Simulation summary

Task: estimate the r²SCAN+rVV10 result for cubic NiPdSiTi [No. 216].
Answer: calculated energy band gap 0.00 eV